First-principles data

When rock-salt calcium oxide is calculated with RPBE, the ε_inf is 3.74. Experimentally, it has an electronic permittivity of 3.28 (square of refractive index, labelled sodium D line).